DFT results

Q: What does HSE give for O vacancy in the vicinity of the a-Al2O3/a-HfO2 interface (at a depth of 0.1 Å in amorphous Al2O3 from interface 1) (remark: one site in one model; a metastable level; the glass itself may hold the carrier; this method missed its lab check)?
A: The 0/-1 CTL referenced to the VBM of amorphous HfO2 is 4.88 eV.

Q: What does HSE give for an O vacancy with added 2 H near the interface of amorphous HfO2 on amorphous SiO2 (model 2) (0.3 Å into the amorphous HfO2 from interface 1) (remark: one site in one model; includes a wider rearrangement of the stack; its depth differs with its charge; this method missed its lab check)?
A: The +2/0 CTL referenced to the VBM of amorphous HfO2 is 3.27 eV.